First-principles data

As2In3P in P3m1, No. 156 | DFT (PBE) | volume 28.6 Å^3/atom
Hf3N5Ti2 in Immm, No. 71 | DFT (LDA) | average DOS within approximately ±0.2 eV of the Fermi level 0.345 states/eV per atom
HfZrO4 (HZO) in Pc, No. 7, +1.6% biaxial strain in the (001) plane | DFT (r2SCAN) | hole conductivity effective mass (directional harmonic mean) 1.651 mₑ | ΔE vs. the undeformed cell 7.827 meV atom⁻¹ | mean in-plane stress σ∥ (positive = tensile) 7.278 GPa
Ag2H6MgZn in Fm-3m, No. 225 | PET-OMat-S (machine-learned potential) (remark: without LO-TO splitting) | highest-frequency Γ mode without LO–TO splitting 1582 cm^-1